Benchmark for ZrHg3 (Pm-3m)

### Band gap
| source | value | notes |
|---|---|---|
| experiment | 0 eV | a metal, no gap |
| vdW-DF-cx | 0.00 eV | calculated |
| TPSS | 0.00 eV | calculated |
| DFT (PBEsol) | 0.00 eV | calculated |
| vdW-DF-C09 | 0.00 eV | calculated |
| WC | 0.00 eV | calculated |
| optB88-vdW | 0.00 eV | calculated |
| DFT (r2SCAN) | 0.00 eV | calculated |
| SCAN | 0.00 eV | calculated |
| DFT (PBE) | 0.00 eV | calculated |
| DFT-LDA | 0.00 eV | calculated |
| r²SCAN+rVV10 | 0.00 eV | calculated |
| PW91 | 0.00 eV | calculated |